DFT results

Task: estimate the r2SCAN ΔSCF on r2SCAN+rVV10 geometries result for a surface Ru atom (bonded to 9 Ru, and to Hf of the adsorbate; 0.1 Å below the adsorbate-free surface's top heavy atom) beside intact adsorbed Hf(OMe)4 on clean Ru(0001) surface (at a coverage of 0.99/nm²) (remark: its lab check passed, but had no case like this).
Answer: core-level Ru 3d5/2 binding energy (from the Fermi level, calibrated to one measured line) 279.48 eV, core-level Ru 3d5/2 binding-energy shift (relative to the substrate's own line) -0.51 eV, initial-state part of the Ru 3d5/2 shift (relative to the substrate's own line) -0.57 eV and final-state (screening) part of the Ru 3d5/2 shift (relative to the substrate's own line) 0.06 eV